Relaxed structures from a DFT study of these cases:
- a layer of atomic H on the W(110) surface; 10.5 H atoms/nm²
- subsurface interstitial H under the W(110) surface
- the transition state for diffusion of H into the W(110) surface
- inward diffusion of H at the W(110) surface
- outward diffusion of H at the W(110) surface

They can include metastable forms, forms that only their symmetry keeps from distorting, and reference structures, such as a clean host or a free molecule. Many lattices were held, and may come from another functional. Learned potentials proposed many of the starting structures, and made any amorphous part.

A slab (6 H and 48 W atoms), relaxed in rev-vdW-DF2 with the first 16 atoms held:
54
Lattice="7.7703 0 0 -2.5901 7.3259 0 0 0 24.7" pbc="T T F"
W 0 0 5.5
W 2.59 0.916 5.5
W 5.18 1.831 5.5
W 0 2.747 5.5
W 2.59 3.663 5.5
W 5.18 4.579 5.5
W 0 5.494 5.5
W 2.59 6.41 5.5
W 3.885 0 7.743
W 6.475 0.916 7.743
W 1.295 1.831 7.743
W 3.885 2.747 7.743
W -1.295 3.663 7.743
W 1.295 4.579 7.743
W 3.885 5.494 7.743
W -1.295 6.41 7.743
W 0 0.001 9.991
W 2.59 0.916 9.99
W 5.181 1.832 9.991
W 0 2.747 9.99
W 2.59 3.664 9.991
W 5.18 4.578 9.99
W 0.001 5.495 9.991
W 2.59 6.41 9.99
W 3.887 0.001 12.229
W 6.475 0.915 12.231
W 1.295 1.833 12.229
W 3.885 2.747 12.229
W -1.293 3.664 12.229
W 1.295 4.578 12.231
W 3.885 5.496 12.229
W -1.295 6.41 12.229
W 0.007 0.008 14.478
W 2.595 0.922 14.477
W 5.186 1.841 14.478
W 0 2.748 14.486
W 2.597 3.671 14.478
W 5.185 4.585 14.477
W 0.005 5.504 14.478
W 2.591 6.411 14.486
W 3.888 0.039 16.666
W 6.511 0.967 16.696
W 1.331 1.847 16.666
W 3.907 2.778 16.678
W -1.292 3.702 16.666
W 1.331 4.63 16.696
W 3.921 5.51 16.666
W -1.273 6.441 16.678
H 4.81 1.304 17.776
H -0.361 2.237 17.776
H 2.216 3.138 17.775
H -0.371 4.967 17.776
H 2.229 5.9 17.776
H 4.806 6.801 17.775

A slab (6 H and 48 W atoms), relaxed in rev-vdW-DF2 with the first 16 atoms held:
54
Lattice="7.7703 0 0 -2.5901 7.3259 0 0 0 24.7" pbc="T T F"
W 0 0 5.5
W 2.59 0.916 5.5
W 5.18 1.831 5.5
W 0 2.747 5.5
W 2.59 3.663 5.5
W 5.18 4.579 5.5
W 0 5.494 5.5
W 2.59 6.41 5.5
W 3.885 0 7.743
W 6.475 0.916 7.743
W 1.295 1.831 7.743
W 3.885 2.747 7.743
W -1.295 3.663 7.743
W 1.295 4.579 7.743
W 3.885 5.494 7.743
W -1.295 6.41 7.743
W 0 0 9.99
W 2.591 0.915 9.99
W 5.18 1.832 9.99
W 0 2.746 9.99
W 2.59 3.662 9.991
W 5.179 4.579 9.99
W 0 5.494 9.991
W 2.59 6.411 9.99
W 3.884 0 12.231
W 6.475 0.913 12.229
W 1.294 1.832 12.229
W 3.884 2.746 12.23
W 6.474 3.661 12.228
W 1.295 4.579 12.229
W 3.886 5.492 12.231
W -1.295 6.41 12.228
W 2.585 0.91 14.481
W 5.176 1.823 14.483
W -0.008 2.738 14.473
W 2.586 3.656 14.483
W 5.177 4.571 14.484
W -0.008 5.485 14.472
W 2.586 6.401 14.481
W 5.175 7.32 14.482
W 6.456 0.906 16.695
W 1.268 1.794 16.666
W 3.854 2.704 16.694
W 6.474 3.642 16.668
W 1.257 4.534 16.651
W 3.828 5.468 16.696
W -1.301 6.361 16.663
W 1.276 7.267 16.672
H 0.377 0.514 17.765
H 2.954 1.415 17.773
H 5.56 2.39 17.794
H 2.936 4.181 17.782
H 5.544 5.103 17.761
H 2.968 6.962 17.81

A slab (6 H and 48 W atoms), relaxed in rev-vdW-DF2 with the first 16 atoms held:
54
Lattice="7.7703 0 0 -2.5901 7.3259 0 0 0 24.7" pbc="T T F"
W 0 0 5.5
W 2.59 0.916 5.5
W 5.18 1.831 5.5
W 0 2.747 5.5
W 2.59 3.663 5.5
W 5.18 4.579 5.5
W 0 5.494 5.5
W 2.59 6.41 5.5
W 3.885 0 7.743
W 6.475 0.916 7.743
W 1.295 1.831 7.743
W 3.885 2.747 7.743
W -1.295 3.663 7.743
W 1.295 4.579 7.743
W 3.885 5.494 7.743
W -1.295 6.41 7.743
W 0 0.002 9.99
W 2.591 0.915 9.99
W 5.182 1.832 9.99
W 0 2.747 9.99
W 2.591 3.662 9.991
W 5.179 4.579 9.99
W -0.001 5.495 9.991
W 2.59 6.41 9.992
W 3.885 0 12.231
W 6.474 0.914 12.232
W 1.294 1.831 12.229
W 3.883 2.746 12.229
W 6.475 3.661 12.229
W 1.294 4.577 12.228
W 3.885 5.494 12.231
W -1.295 6.408 12.229
W 2.58 0.907 14.478
W 5.178 1.828 14.486
W -0.007 2.737 14.481
W 2.585 3.657 14.477
W 5.176 4.567 14.478
W -0.004 5.488 14.477
W 2.583 6.4 14.476
W 5.178 7.322 14.486
W 1.279 4.556 16.641
W 6.45 0.879 16.693
W 1.284 1.801 16.695
W 3.867 2.718 16.667
W 6.45 3.642 16.695
W 3.838 5.444 16.673
W -1.316 6.383 16.667
W 1.264 7.264 16.673
H 0.385 0.544 17.803
H 2.971 1.433 17.773
H 5.564 2.377 17.803
H 0.381 3.286 17.766
H 5.541 5.11 17.774
H 2.95 6.919 17.784

A slab (6 H and 48 W atoms), relaxed in rev-vdW-DF2 with the first 16 atoms held:
54
Lattice="7.7703 0 0 -2.5901 7.3259 0 0 0 24.7" pbc="T T F"
W 0 0 5.5
W 2.59 0.916 5.5
W 5.18 1.831 5.5
W 0 2.747 5.5
W 2.59 3.663 5.5
W 5.18 4.579 5.5
W 0 5.494 5.5
W 2.59 6.41 5.5
W 3.885 0 7.743
W 6.475 0.916 7.743
W 1.295 1.831 7.743
W 3.885 2.747 7.743
W -1.295 3.663 7.743
W 1.295 4.579 7.743
W 3.885 5.494 7.743
W -1.295 6.41 7.743
W 0 0 9.988
W 2.591 0.915 9.991
W 5.181 1.833 9.991
W -0.001 2.746 9.99
W 2.59 3.662 9.99
W 5.179 4.58 9.99
W -0.001 5.494 9.992
W 2.59 6.412 9.993
W 6.476 0.916 12.231
W 1.295 1.829 12.228
W 3.884 2.748 12.229
W -1.296 3.663 12.229
W 1.293 4.576 12.229
W 3.886 5.496 12.231
W -1.294 6.407 12.232
W 1.294 7.324 12.228
W 2.585 0.908 14.481
W 5.173 1.824 14.476
W -0.002 2.743 14.478
W 2.593 3.663 14.472
W 5.179 4.576 14.484
W 0.003 5.495 14.482
W 2.58 6.403 14.474
W 5.177 7.322 14.492
W 6.473 3.625 16.636
W 6.485 0.924 16.689
W 1.301 1.807 16.675
W 3.875 2.747 16.665
W 1.291 4.539 16.654
W 3.86 5.459 16.701
W -1.343 6.378 16.73
W 1.287 7.281 16.672
H -0.325 4.918 17.735
H 0.382 0.634 17.832
H 2.99 1.441 17.76
H 5.557 2.401 17.782
H 2.95 6.956 17.768
H 5.224 5.674 18.005

A slab (6 H and 48 W atoms), relaxed in rev-vdW-DF2 with the first 16 atoms held:
54
Lattice="7.7703 0 0 -2.5901 7.3259 0 0 0 24.7" pbc="T T F"
W 0 0 5.5
W 2.59 0.916 5.5
W 5.18 1.831 5.5
W 0 2.747 5.5
W 2.59 3.663 5.5
W 5.18 4.579 5.5
W 0 5.494 5.5
W 2.59 6.41 5.5
W 3.885 0 7.743
W 6.475 0.916 7.743
W 1.295 1.831 7.743
W 3.885 2.747 7.743
W -1.295 3.663 7.743
W 1.295 4.579 7.743
W 3.885 5.494 7.743
W -1.295 6.41 7.743
W -0.001 0 9.991
W 2.592 0.914 9.991
W 5.18 1.832 9.99
W 0 2.746 9.991
W 2.59 3.662 9.993
W 5.177 4.58 9.989
W 0.001 5.494 9.989
W 2.591 6.411 9.993
W 3.887 0 12.233
W 6.473 0.915 12.233
W 1.295 1.831 12.23
W 3.883 2.747 12.231
W 6.472 3.665 12.224
W 1.297 4.582 12.23
W 3.884 5.492 12.233
W -1.291 6.407 12.226
W -0.005 2.79 14.441
W 2.589 0.917 14.493
W 5.178 1.826 14.493
W 2.591 3.656 14.486
W 5.176 4.564 14.492
W -0.002 5.5 14.483
W 2.584 6.404 14.493
W 5.183 7.279 14.457
H -0.046 1.398 15.634
W 1.273 4.538 16.643
W 1.361 1.815 16.735
W 3.876 2.723 16.699
W 6.464 3.659 16.694
W 3.828 5.449 16.683
W -1.299 6.371 16.688
W 1.27 7.247 16.702
W 6.397 0.88 16.773
H 0.404 0.535 17.811
H 2.953 1.5 17.842
H 5.58 2.408 17.847
H 5.553 5.089 17.779
H 2.908 6.979 17.878

A slab (6 H and 48 W atoms), relaxed in rev-vdW-DF2 with the first 16 atoms held:
54
Lattice="7.7703 0 0 -2.5901 7.3259 0 0 0 24.7" pbc="T T F"
W 0 0 5.5
W 2.59 0.916 5.5
W 5.18 1.831 5.5
W 0 2.747 5.5
W 2.59 3.663 5.5
W 5.18 4.579 5.5
W 0 5.494 5.5
W 2.59 6.41 5.5
W 3.885 0 7.743
W 6.475 0.916 7.743
W 1.295 1.831 7.743
W 3.885 2.747 7.743
W -1.295 3.663 7.743
W 1.295 4.579 7.743
W 3.885 5.494 7.743
W -1.295 6.41 7.743
W 0 -0.001 9.988
W 2.591 0.915 9.991
W 5.181 1.833 9.99
W -0.002 2.748 9.991
W 2.589 3.663 9.99
W 5.18 4.579 9.991
W -0.001 5.495 9.992
W 2.59 6.411 9.992
W 3.883 -0.001 12.229
W 6.475 0.911 12.23
W 1.289 1.833 12.223
W 3.882 2.746 12.228
W -1.291 3.667 12.23
W 1.295 4.58 12.233
W 3.889 5.49 12.228
W -1.295 6.41 12.234
W 2.538 0.925 14.481
W 5.214 1.877 14.463
W 0.001 2.743 14.482
W 2.589 3.644 14.482
W 5.179 4.58 14.491
W -0.007 5.484 14.498
W 2.609 6.363 14.483
W 5.163 7.323 14.492
H 4.218 0.466 15.174
W 6.476 0.897 16.718
W 1.273 1.806 16.7
W 3.846 2.728 16.679
W 6.465 3.637 16.685
W 1.266 4.527 16.655
W 3.816 5.446 16.707
W -1.313 6.367 16.689
W 1.257 7.2 16.823
H 0.362 0.538 17.808
H 2.97 1.438 17.809
H 5.547 2.373 17.787
H 5.542 5.091 17.777
H 2.991 6.967 17.875

A slab (6 H and 48 W atoms), relaxed in rev-vdW-DF2 with the first 16 atoms held:
54
Lattice="7.7703 0 0 -2.5901 7.3259 0 0 0 24.7" pbc="T T F"
W 0 0 5.5
W 2.59 0.916 5.5
W 5.18 1.831 5.5
W 0 2.747 5.5
W 2.59 3.663 5.5
W 5.18 4.579 5.5
W 0 5.494 5.5
W 2.59 6.41 5.5
W 3.885 0 7.743
W 6.475 0.916 7.743
W 1.295 1.831 7.743
W 3.885 2.747 7.743
W -1.295 3.663 7.743
W 1.295 4.579 7.743
W 3.885 5.494 7.743
W -1.295 6.41 7.743
W 0.002 -0.001 9.987
W 2.592 0.914 9.991
W 5.18 1.832 9.991
W -0.001 2.747 9.989
W 2.589 3.663 9.991
W 5.179 4.579 9.993
W 0 5.495 9.993
W 2.591 6.411 9.991
W 3.884 0 12.235
W 6.478 0.911 12.226
W 1.292 1.834 12.225
W 3.884 2.749 12.23
W -1.292 3.665 12.228
W 1.294 4.581 12.23
W 3.887 5.494 12.233
W -1.296 6.409 12.233
W 2.553 0.906 14.465
W 5.222 1.847 14.45
W 0.002 2.743 14.477
W 2.585 3.661 14.481
W 5.176 4.577 14.492
W -0.006 5.486 14.49
W 2.582 6.398 14.495
W 5.167 7.32 14.491
H 3.937 1.318 15.678
W 6.478 0.908 16.718
W 1.263 1.807 16.695
W 3.813 2.812 16.729
W 6.467 3.64 16.68
W 1.269 4.511 16.666
W 3.809 5.474 16.711
W -1.316 6.369 16.678
W 1.298 7.145 16.75
H 0.375 0.547 17.816
H 2.952 1.429 17.763
H 5.529 2.384 17.785
H 5.543 5.097 17.77
H 2.999 6.997 17.887

A slab (6 H and 48 W atoms), relaxed in rev-vdW-DF2 with the first 16 atoms held:
54
Lattice="7.7703 0 0 -2.5901 7.3259 0 0 0 24.7" pbc="T T F"
W 0 0 5.5
W 2.59 0.916 5.5
W 5.18 1.831 5.5
W 0 2.747 5.5
W 2.59 3.663 5.5
W 5.18 4.579 5.5
W 0 5.494 5.5
W 2.59 6.41 5.5
W 3.885 0 7.743
W 6.475 0.916 7.743
W 1.295 1.831 7.743
W 3.885 2.747 7.743
W -1.295 3.663 7.743
W 1.295 4.579 7.743
W 3.885 5.494 7.743
W -1.295 6.41 7.743
W -0.001 0.002 9.99
W 2.593 0.918 9.992
W 5.179 1.833 9.992
W 0 2.746 9.992
W 2.588 3.66 9.993
W 5.18 4.578 9.991
W 0.004 5.491 9.985
W 2.587 6.414 9.986
W 3.894 0.005 12.241
W 6.473 0.922 12.237
W 1.294 1.836 12.241
W 3.884 2.743 12.242
W 6.476 3.653 12.236
W 1.286 4.574 12.238
W 3.841 5.479 12.204
W -1.249 6.425 12.2
H 5.189 5.949 13.379
W 2.59 0.914 14.5
W 5.178 1.818 14.511
W -0.007 2.748 14.499
W 2.58 3.655 14.494
W 5.18 4.522 14.549
W 0.002 5.491 14.506
W 2.578 6.4 14.506
W -0.005 0.051 14.551
W 6.467 0.907 16.743
W 1.283 1.819 16.703
W 3.86 2.726 16.696
W 6.478 3.641 16.721
W 1.272 4.536 16.661
W 3.821 5.46 16.706
W -1.296 6.374 16.699
W 1.289 7.254 16.707
H 0.408 0.54 17.82
H 2.958 1.434 17.783
H 5.541 2.4 17.827
H 5.543 5.104 17.791
H 2.973 6.958 17.853

A slab (6 H and 48 W atoms), relaxed in rev-vdW-DF2 with the first 16 atoms held:
54
Lattice="7.7703 0 0 -2.5901 7.3259 0 0 0 24.7" pbc="T T F"
W 0 0 5.5
W 2.59 0.916 5.5
W 5.18 1.831 5.5
W 0 2.747 5.5
W 2.59 3.663 5.5
W 5.18 4.579 5.5
W 0 5.494 5.5
W 2.59 6.41 5.5
W 3.885 0 7.743
W 6.475 0.916 7.743
W 1.295 1.831 7.743
W 3.885 2.747 7.743
W -1.295 3.663 7.743
W 1.295 4.579 7.743
W 3.885 5.494 7.743
W -1.295 6.41 7.743
W 0.002 0.003 9.992
W 2.586 0.92 9.985
W 5.182 1.834 9.992
W -0.003 2.743 9.993
W 2.592 3.663 9.992
W 5.185 4.576 9.985
W 0 5.496 9.992
W 2.593 6.414 9.984
W 3.852 0.052 12.223
W 6.48 0.923 12.244
W 1.291 1.825 12.239
W 3.88 2.755 12.24
W 6.471 3.657 12.239
W 1.261 4.531 12.224
W 3.945 5.481 12.223
W -1.286 6.408 12.24
H 2.271 5.959 12.822
W 0.002 0 14.505
W 2.586 0.911 14.509
W 5.18 1.834 14.504
W -0.007 2.737 14.497
W 2.589 3.651 14.507
W 5.177 4.573 14.51
W -0.011 5.489 14.507
W 2.597 6.421 14.576
W 6.469 0.906 16.73
W 1.279 1.821 16.697
W 3.86 2.726 16.695
W 6.471 3.644 16.697
W 1.267 4.538 16.662
W 3.83 5.457 16.73
W -1.306 6.379 16.695
W 1.279 7.26 16.73
H 0.394 0.55 17.813
H 2.956 1.446 17.791
H 5.567 2.387 17.813
H 5.558 5.101 17.791
H 2.982 6.965 17.857

A slab (6 H and 48 W atoms), relaxed in rev-vdW-DF2 with the first 16 atoms held:
54
Lattice="7.7703 0 0 -2.5901 7.3259 0 0 0 24.7" pbc="T T F"
W 0 0 5.5
W 2.59 0.916 5.5
W 5.18 1.831 5.5
W 0 2.747 5.5
W 2.59 3.663 5.5
W 5.18 4.579 5.5
W 0 5.494 5.5
W 2.59 6.41 5.5
W 3.885 0 7.743
W 6.475 0.916 7.743
W 1.295 1.831 7.743
W 3.885 2.747 7.743
W -1.295 3.663 7.743
W 1.295 4.579 7.743
W 3.885 5.494 7.743
W -1.295 6.41 7.743
W 2.596 0.912 9.983
W 5.181 1.832 9.992
W -0.005 2.75 9.983
W 2.592 3.665 9.99
W 5.178 4.58 9.996
W 0 5.494 9.993
W 2.592 6.41 9.997
W 5.179 7.325 9.989
W 6.465 0.912 12.236
W 1.307 1.85 12.172
W 3.887 2.747 12.241
W 6.474 3.661 12.235
W 1.295 4.581 12.24
W 3.883 5.491 12.239
W -1.294 6.4 12.234
W 1.294 7.325 12.24
H 0.954 1.34 13.888
W 2.638 0.901 14.531
W 5.188 1.825 14.507
W -0.033 2.78 14.518
W 2.592 3.663 14.498
W 5.175 4.559 14.504
W -0.01 5.493 14.498
W 2.574 6.394 14.5
W 5.136 7.267 14.532
W 6.468 0.913 16.732
W 1.287 1.824 16.72
W 3.856 2.725 16.703
W 6.466 3.645 16.714
W 1.269 4.54 16.664
W 3.823 5.459 16.705
W -1.298 6.379 16.697
W 1.288 7.251 16.72
H 0.4 0.547 17.827
H 2.961 1.435 17.802
H 5.562 2.382 17.828
H 5.517 5.121 17.782
H 3.008 6.943 17.843

A slab (6 H and 48 W atoms), relaxed in rev-vdW-DF2 with the first 16 atoms held:
54
Lattice="7.7703 0 0 -2.5901 7.3259 0 0 0 24.7" pbc="T T F"
W 0 0 5.5
W 2.59 0.916 5.5
W 5.18 1.831 5.5
W 0 2.747 5.5
W 2.59 3.663 5.5
W 5.18 4.579 5.5
W 0 5.494 5.5
W 2.59 6.41 5.5
W 3.885 0 7.743
W 6.475 0.916 7.743
W 1.295 1.831 7.743
W 3.885 2.747 7.743
W -1.295 3.663 7.743
W 1.295 4.579 7.743
W 3.885 5.494 7.743
W -1.295 6.41 7.743
W 0.001 0 9.993
W 2.589 0.912 9.992
W 5.182 1.83 9.99
W 0.004 2.744 9.984
W 2.586 3.666 9.985
W 5.178 4.582 9.99
W 0.002 5.498 9.994
W 2.59 6.412 9.994
W 6.476 0.906 12.238
W 1.286 1.828 12.237
W 3.839 2.731 12.2
W -1.249 3.678 12.2
W 1.304 4.582 12.238
W 3.885 5.502 12.239
W -1.295 6.413 12.242
W 1.295 7.322 12.245
H 5.179 3.2 13.374
W -0.001 0.007 14.51
W 2.581 0.91 14.5
W 0.001 2.74 14.501
W 2.58 3.653 14.506
W 5.179 4.622 14.549
W 0.002 5.489 14.495
W 2.585 6.391 14.505
W 5.184 1.774 14.555
W 6.476 0.902 16.747
W 1.28 1.815 16.703
W 3.854 2.731 16.697
W 6.474 3.644 16.705
W 1.267 4.54 16.663
W 3.813 5.467 16.723
W -1.304 6.377 16.696
W 1.287 7.253 16.706
H 0.428 0.539 17.831
H 2.977 1.416 17.778
H 5.566 2.389 17.823
H 5.54 5.102 17.786
H 2.965 6.971 17.859

A slab (6 H and 48 W atoms), relaxed in rev-vdW-DF2 with the first 16 atoms held:
54
Lattice="7.7703 0 0 -2.5901 7.3259 0 0 0 24.7" pbc="T T F"
W 0 0 5.5
W 2.59 0.916 5.5
W 5.18 1.831 5.5
W 0 2.747 5.5
W 2.59 3.663 5.5
W 5.18 4.579 5.5
W 0 5.494 5.5
W 2.59 6.41 5.5
W 3.885 0 7.743
W 6.475 0.916 7.743
W 1.295 1.831 7.743
W 3.885 2.747 7.743
W -1.295 3.663 7.743
W 1.295 4.579 7.743
W 3.885 5.494 7.743
W -1.295 6.41 7.743
W 0 0.001 9.989
W 2.591 0.915 9.987
W 5.181 1.832 9.989
W -0.001 2.746 9.994
W 2.59 3.663 9.993
W 5.18 4.579 9.987
W 0 5.495 9.993
W 2.591 6.411 9.992
W 3.884 0.004 12.231
W 6.475 0.916 12.232
W 1.292 1.831 12.232
W 3.883 2.749 12.23
W -1.294 3.66 12.232
W 1.295 4.578 12.228
W 3.889 5.494 12.231
W -1.292 6.409 12.23
W 0.004 0.004 14.485
W 2.589 0.919 14.487
W 5.182 1.837 14.485
W 0.004 2.754 14.48
W 2.579 3.66 14.477
W 5.184 4.578 14.487
W 0.001 5.483 14.477
W 2.582 6.399 14.462
W 6.463 0.899 16.613
W 1.288 4.569 16.623
W 1.307 1.77 16.732
W 3.873 2.737 16.697
W 6.413 3.653 16.732
W 3.861 5.498 16.669
W -1.301 6.396 16.697
W 1.306 7.305 16.669
H -0.338 2.269 17.724
H 3.128 1.454 17.847
H 5.507 5.266 17.847
H 2.984 6.969 17.778
H 1.168 0.405 18.041
H 5.173 3.067 18.041

A slab (6 H and 48 W atoms), relaxed in rev-vdW-DF2 with the first 16 atoms held:
54
Lattice="7.7703 0 0 -2.5901 7.3259 0 0 0 24.7" pbc="T T F"
W 0 0 5.5
W 2.59 0.916 5.5
W 5.18 1.831 5.5
W 0 2.747 5.5
W 2.59 3.663 5.5
W 5.18 4.579 5.5
W 0 5.494 5.5
W 2.59 6.41 5.5
W 3.885 0 7.743
W 6.475 0.916 7.743
W 1.295 1.831 7.743
W 3.885 2.747 7.743
W -1.295 3.663 7.743
W 1.295 4.579 7.743
W 3.885 5.494 7.743
W -1.295 6.41 7.743
W 0.002 0.001 9.994
W 2.591 0.918 9.99
W 5.183 1.831 9.99
W 0 2.746 9.986
W 2.59 3.661 9.99
W 5.178 4.577 9.992
W -0.001 5.494 9.992
W 2.59 6.411 9.989
W 3.886 0 12.231
W 6.476 0.917 12.233
W 1.294 1.835 12.233
W 3.884 2.746 12.23
W 6.472 3.663 12.233
W 1.292 4.578 12.226
W 3.884 5.491 12.231
W -1.297 6.411 12.227
W 2.579 0.907 14.473
W 5.181 1.829 14.491
W -0.004 2.743 14.494
W 2.592 3.664 14.482
W 5.182 4.575 14.477
W -0.006 5.488 14.476
W 2.588 6.412 14.474
W 5.18 7.317 14.479
W 3.853 2.749 16.644
W -1.307 6.39 16.646
W 6.454 0.892 16.722
W 1.311 1.82 16.69
W 6.466 3.621 16.728
W 1.254 4.575 16.653
W 3.833 5.472 16.674
W 1.277 7.309 16.674
H 0.412 0.518 17.77
H 3.003 1.464 17.794
H 0.464 3.307 17.805
H 4.747 4.095 17.757
H 2.943 6.939 17.818
H 6.213 2.249 18.021

A slab (6 H and 48 W atoms), relaxed in rev-vdW-DF2 with the first 16 atoms held:
54
Lattice="7.7703 0 0 -2.5901 7.3259 0 0 0 24.7" pbc="T T F"
W 0 0 5.5
W 2.59 0.916 5.5
W 5.18 1.831 5.5
W 0 2.747 5.5
W 2.59 3.663 5.5
W 5.18 4.579 5.5
W 0 5.494 5.5
W 2.59 6.41 5.5
W 3.885 0 7.743
W 6.475 0.916 7.743
W 1.295 1.831 7.743
W 3.885 2.747 7.743
W -1.295 3.663 7.743
W 1.295 4.579 7.743
W 3.885 5.494 7.743
W -1.295 6.41 7.743
W 0.001 0.001 9.991
W 2.592 0.915 9.989
W 5.179 1.832 9.989
W -0.001 2.746 9.99
W 2.59 3.661 9.992
W 5.179 4.58 9.992
W 0.002 5.493 9.992
W 2.592 6.411 9.992
W 3.888 0.003 12.233
W 6.477 0.916 12.232
W 1.295 1.832 12.231
W 3.882 2.747 12.233
W 6.473 3.661 12.232
W 1.294 4.58 12.23
W 3.886 5.493 12.23
W -1.293 6.412 12.232
W 2.585 0.916 14.491
W 5.186 1.831 14.495
W -0.004 2.753 14.474
W 2.588 3.668 14.479
W 5.177 4.579 14.484
W 0 5.494 14.477
W 2.588 6.401 14.471
W -2.586 7.314 14.479
W 6.461 0.953 16.66
W 1.281 1.798 16.656
W 3.859 2.72 16.704
W 6.472 3.651 16.699
W 1.277 4.567 16.653
W 3.872 5.49 16.675
W -1.294 6.42 16.688
W 1.294 7.311 16.696
H 2.162 3.143 17.748
H 5.543 5.13 17.788
H 2.998 6.935 17.759
H 1.197 0.462 18.003
H 3.808 1.35 18.002
H 6.246 2.31 17.997

A slab (6 H and 48 W atoms), relaxed in rev-vdW-DF2 with the first 16 atoms held:
54
Lattice="7.7703 0 0 -2.5901 7.3259 0 0 0 24.7" pbc="T T F"
W 0 0 5.5
W 2.59 0.916 5.5
W 5.18 1.831 5.5
W 0 2.747 5.5
W 2.59 3.663 5.5
W 5.18 4.579 5.5
W 0 5.494 5.5
W 2.59 6.41 5.5
W 3.885 0 7.743
W 6.475 0.916 7.743
W 1.295 1.831 7.743
W 3.885 2.747 7.743
W -1.295 3.663 7.743
W 1.295 4.579 7.743
W 3.885 5.494 7.743
W -1.295 6.41 7.743
W 0.002 -0.001 9.99
W 2.591 0.915 9.992
W 5.18 1.832 9.991
W -0.001 2.747 9.99
W 2.588 3.664 9.991
W 5.179 4.58 9.992
W -0.001 5.494 9.994
W 2.591 6.411 9.991
W 6.474 0.913 12.228
W 1.294 1.834 12.231
W 3.884 2.748 12.226
W -1.294 3.663 12.228
W 1.295 4.58 12.23
W 3.888 5.494 12.233
W -1.295 6.41 12.234
W 1.293 7.325 12.233
W 5.19 1.842 14.449
W 7.759 0.004 14.495
W 2.581 0.914 14.49
W -0.006 2.738 14.484
W 2.591 3.655 14.484
W 5.178 4.572 14.492
W -0.007 5.486 14.474
W 2.587 6.397 14.486
H 4.853 1.347 16.282
W 1.302 1.815 16.698
W 3.784 2.816 16.708
W -1.282 3.655 16.68
W 1.256 4.524 16.662
W 3.806 5.489 16.702
W -1.311 6.361 16.679
W 1.23 7.17 16.679
W 6.557 0.879 16.758
H 0.416 0.565 17.845
H 2.947 1.465 17.784
H 5.606 2.427 17.831
H 5.538 5.079 17.761
H 3.033 6.95 17.868

A slab (6 H and 48 W atoms), relaxed in rev-vdW-DF2 with the first 16 atoms held:
54
Lattice="7.7703 0 0 -2.5901 7.3259 0 0 0 24.7" pbc="T T F"
W 0 0 5.5
W 2.59 0.916 5.5
W 5.18 1.831 5.5
W 0 2.747 5.5
W 2.59 3.663 5.5
W 5.18 4.579 5.5
W 0 5.494 5.5
W 2.59 6.41 5.5
W 3.885 0 7.743
W 6.475 0.916 7.743
W 1.295 1.831 7.743
W 3.885 2.747 7.743
W -1.295 3.663 7.743
W 1.295 4.579 7.743
W 3.885 5.494 7.743
W -1.295 6.41 7.743
W -0.001 0.001 9.989
W 2.589 0.915 9.99
W 5.178 1.832 9.993
W 0 2.746 9.988
W 2.59 3.663 9.992
W 5.182 4.579 9.993
W 0.001 5.496 9.991
W 2.592 6.411 9.988
W 6.477 0.915 12.231
W 1.295 1.832 12.232
W 3.886 2.747 12.229
W -1.294 3.666 12.231
W 1.297 4.578 12.227
W 3.887 5.495 12.232
W -1.295 6.412 12.229
W 1.296 7.324 12.23
W 7.768 0.005 14.494
W 2.598 0.922 14.479
W 5.188 1.843 14.476
W 0.003 2.742 14.481
W 2.598 3.671 14.483
W 5.18 4.575 14.477
W -0.001 5.497 14.472
W 2.593 6.413 14.482
W -1.252 6.415 16.631
W 1.287 7.313 16.647
W 6.482 0.916 16.729
W 1.276 1.849 16.712
W 3.895 2.79 16.669
W -1.25 3.676 16.67
W 1.341 4.607 16.657
W 3.882 5.557 16.718
H 4.755 1.323 17.739
H 5.59 5.083 17.725
H 2.174 0.376 17.776
H 2.216 3.127 17.784
H -0.376 2.166 17.856
H 3.974 6.891 18.059

A slab (6 H and 48 W atoms), relaxed in rev-vdW-DF2 with the first 16 atoms held:
54
Lattice="7.7703 0 0 -2.5901 7.3259 0 0 0 24.7" pbc="T T F"
W 0 0 5.5
W 2.59 0.916 5.5
W 5.18 1.831 5.5
W 0 2.747 5.5
W 2.59 3.663 5.5
W 5.18 4.579 5.5
W 0 5.494 5.5
W 2.59 6.41 5.5
W 3.885 0 7.743
W 6.475 0.916 7.743
W 1.295 1.831 7.743
W 3.885 2.747 7.743
W -1.295 3.663 7.743
W 1.295 4.579 7.743
W 3.885 5.494 7.743
W -1.295 6.41 7.743
W 0.002 0 9.996
W 2.59 0.912 9.989
W 5.185 1.829 9.983
W 0 2.746 9.992
W 2.585 3.665 9.984
W 5.18 4.582 9.99
W -0.001 5.495 9.997
W 2.59 6.411 9.993
W 6.476 0.914 12.239
W 1.292 1.831 12.241
W 3.872 2.73 12.174
W -1.284 3.663 12.232
W 1.295 4.58 12.237
W 3.884 5.504 12.236
W -1.293 6.412 12.238
W 1.295 7.324 12.245
H 4.23 3.216 13.901
W 0.003 0.008 14.507
W 2.58 0.907 14.503
W 5.213 1.78 14.537
W -0.012 2.742 14.498
W 2.537 3.67 14.525
W 5.217 4.624 14.527
W 0.006 5.496 14.498
W 2.59 6.397 14.502
W 6.47 0.902 16.745
W 1.279 1.815 16.703
W 3.854 2.72 16.717
W 6.472 3.642 16.705
W 1.262 4.54 16.678
W 3.816 5.464 16.706
W -1.303 6.383 16.695
W 1.285 7.259 16.708
H 0.44 0.528 17.828
H 2.974 1.433 17.806
H 5.567 2.394 17.833
H 5.53 5.103 17.775
H 2.967 6.95 17.848
